Crystal; Space group; Theory; Unit-cell parameter a [angstrom]; Lattice parameter c [angstrom]; Crystallographic density D_x [g/cm3]; Average distance from each atom to its closest neighbor [angstrom]
CuZrWO6; P42nm, #102; GGA-PBEsol; 4.772; 9.121; 6.950; 1.953